Computed values

amorphous As2Se3, reaction As-Se + NH3 → As-NH2 + H-Se of one molecule with one As-Se bond, at one 2.41 Å bond picked as typical, with the attacked As bonded to 3 Se, and the leaving Se to 2 As at an angle of 94° to the bond, with the molecule beside it, before it reacts | r2SCAN+rVV10 (remark: a learned potential made the glass; other bonds change too) | distance between the attacked As and the leaving Se 2.42 Å | r(As_attacked–N_molecule) 4.96 Å | N(molecule)–H(transferred) distance 1.03 Å | distance of the transferred hydrogen atom from the leaving selenium atom 4.13 Å